Ca-Pd-Au compound CaPd$_{2}$Au (R-3m, no. 166) / r²SCAN / optical dielectric constant (real part, 633 nm) -7.4 / optical dielectric constant (imaginary part, 633 nm) 21
Ca2HfZrSb4 (P2/m) / HSE / calculated E$_{g}$ 0.00 eV